First-principles data

formula  space group  case  method  result
tetragonal TaIr4Sn  I4/mmm, #139  -  DFT (r2SCAN)  formation energy per atom -0.4 eV per atom
tetragonal CdZnSi2P4  I-4, #82  As_Si  derived from HSE06, and from the study of a defect (r2SCAN, against HSE06's band edges)  ionized donor formation energy with the Fermi level at the conduction band minimum 2.22 eV
orthorhombic Ba2Pd2Zn  Immm, #71  -  DFT (r2SCAN)  total magnetic moment per atom 0.0 μ_B/atom
hexagonal K3Rh9In3Sn8  P-6m2, #187  -  r2SCAN+rVV10  density 7.08 g/cm3; signed distance to the hull of all other phases (positive above) 68 meV atom⁻¹; cohesive energy (E_coh) 4.35 eV per atom; D(EF) 0.73 per eV per atom